Calculated properties

pristine GaAs(110), surface As atom (bonded to 3 Ga, and to Si of the adsorbate; 0.3 Å below the adsorbate-free surface's top heavy atom) beside the adsorbed product of the step Si2Cl6 → SiCl3* + SiCl3* (SiCl3 = trichlorosilyl), adsorption density 0.74 nm⁻²; HSE06 ΔSCF on r2SCAN+rVV10 geometries (remark: its lab check passed, but had no case like this; its calibration, in a metal, may not carry over; the product may have lower forms); core-level As 3d5/2 binding energy (from the vacuum level of the adsorbate-free surface, calibrated to one measured line) 46.50 eV